gas-phase dissociative electron attachment e⁻ + WF5(NEt2) → WF5⁻ + NEt2 by B2GP-PLYP-D3(BJ)//ωB97X-D3(BJ) (remark: not checked against measurements) => thermodynamic threshold (T = 0 K) 1.12 eV
rutile TiO2 with 2 Ga for Ti and 1 O vacancy in 8 formula units, lowest arrangement found, (110) film at -2% biaxial strain, space group Cm, the ideal rutile cell's axes a ≤ b, single domain at 0 K and fixed strain by LDA (remark: the same calculation in r2SCAN+rVV10 missed its lab check; for one orientation of the dopants; the cell is polar, so this may be a frozen ferroelectric's response; undoped rutile TiO2 comes out much too soft) => out-of-plane dielectric constant between fields of ±1 MV/cm 109, P_ind normal to the film (E = 1 MV/cm, stiffer sense) 9.10 μC/cm2, stored energy density at an out-of-plane field of 1 MV/cm in the stiffer direction 4.01 J/cm³
the gas-phase dissociation Mo(EtCp)H2⁺ (rearranged) → Mo(EtCp)H + H⁺ by ωB97M-V//ωB97X-D3(BJ) (remark: not checked against measurements; a ground state's spin is unsure) => 0 K dissociation energy 9.92 eV
polar orthorhombic ZrO2 (space group Pca2₁), (101)-oriented film, ε = 0% (biaxial), monodomain, x1 along the long cell axis, x3 along P referenced to fluorite by LDA (remark: not checked against measurements) => effective thin-film piezoelectric coefficient d33,f (substrate-clamped, along the surface normal) -3.49 pm/V
hydrogenated a-SiC containing 42 atom % H (Si40C44H60 supercell), one HF molecule, site of lowest insertion energy in one supercell, nearest atom of the unperturbed glass 2.22 Å from its center, tightest contact H–H 1.45 Å by r2SCAN+rVV10 (remark: not checked against measurements; the glass is a bond-switching model) => insertion energy (from the gas phase, negative when bound) -0.37 eV, zero-point energy correction to the solution energy 0.06 eV
acid hydrolysis of the P–F bond in [PH(O)2–F]⁻ by H3O⁺ in aqueous solution, 1 M etchant, 3 more waters treated explicitly, associative channel by ωB97M-V/SMD//B3LYP-D4 (remark: this method missed its lab check; the change with temperature is unreliable; probably too high, as the hydronium must stay beside the bond) => Gibbs energy of activation at 80 °C taken as the largest increase from the reactants or any preceding minimum 99.3 kJ mol⁻¹, base-10 logarithm of the per-bond Eyring rate in s⁻¹ at 80 °C and an etchant concentration of 1 mol L⁻¹ -1.8, Gibbs energy of activation at 160 °C taken as the largest increase from the reactants or any preceding minimum 115.1 kJ mol⁻¹, base-10 logarithm of the per-bond Eyring rate in s⁻¹ at 160 °C and an etchant concentration of 1 mol L⁻¹ -0.9
the gas-phase reaction AlCpI2 → AlCp + I2 by transition-state theory on r2SCAN-D4//PBE0-D3(BJ) with Lindemann falloff (remark: the same calculation in ωB97M-V missed its lab check on main-group rates; the saddle lies below the separated products; the program warned about an electronic state; a bond opens before this saddle, over an unknown barrier) => log k upper limit (base 10, k in s⁻¹) at 300 °C and 100 Pa N2 -12.4
CH3NH* → CH2NH* + H* on Al/Sc-terminated Al3Sc(111) by RPBE//rev-vdW-DF2 => activation energy from the adsorbed reactant 1.08 eV
the reaction CH2CCH2* → CH2CCH* + H* on Ru(10-11) by harmonic transition-state theory on r2SCAN+rVV10//rev-vdW-DF2 (remark: the same calculation in rev-vdW-DF2 missed its lab check on barriers) => log10 of the forward rate constant in s⁻¹ at 200 °C 11.1, log10 of the forward rate constant in s⁻¹ at 300 °C 11.5, log10 of the forward rate constant in s⁻¹ at 400 °C 11.8, lg(k_rev/s⁻¹) at 300 °C, site-normalised, unit coverages 5.7, log₁₀ of the surface reaction probability per collision from the gas phase at 300 °C 0.0
bare Cu(111), bis(cyclopentadienyl)ruthenium adsorbed, 0.88 nm² cell by transition-state theory on optB88-vdW//r2SCAN+rVV10 (remark: not checked against measurements) => Arrhenius desorption activation energy of the intact molecule at 250 °C 0.58 eV, log10(k_des/s⁻¹) for molecular desorption at 150 °C 8.9, log10(k_des/s⁻¹) for molecular desorption at 250 °C 10.2, log10(k_des/s⁻¹) for molecular desorption at 350 °C 11.1, log10(k_des/s⁻¹) for molecular desorption at 450 °C 11.7
S substituting for Al at the RuAl(110)/N-terminated TiN(111) coincidence interface, areal solute density 1/1.64 nm⁻², commensurate 13:21 surface cells, θ = 11.3°, ε(TiN) = 1.7%, -1.2% by PBEsol (remark: not checked against measurements; an idealized interface, with no sites tried inside the TiN) => minimum segregation energy over all sites, relative to a substitutional site in bulk RuAl (negative if bound) 0.12 eV
amorphous InGaZnO4 of low density (5.53 g/cm³), O atom (bonded to 1 In, 1 Ga and 1 Zn at 1.82 to 2.10 Å), defect-free, quenched sample 2 by HSE06 on r2SCAN geometries (remark: such values missed their lab check; a learned potential made the glass; the sign means little, as η is near 1) => oxygen-17 quadrupolar coupling C_Q 5.06 MHz